DFT results

clean Si-Co-Si trilayer-terminated CoSi$_2$(111), surface Si atom (bonded to 4 Co and 3 Si, and to Mo of the adsorbate; 1.5 Å below the adsorbate-free surface's top heavy atom) beside intact adsorbed MoO2Cl2, θ = 0.91 nm⁻² by r²SCAN+rVV10 (remark: partly dissociated, with a bond stretched by over 18%) -> d$_{min}$(Si–Co) 2.19 angstrom, maximum Si–Co bond length 2.36 angstrom, Si-Si bond length (min) 2.56 angstrom, Si-Si bond length (max) 2.60 angstrom, surface–adsorbate Si–Mo bond length 2.53 angstrom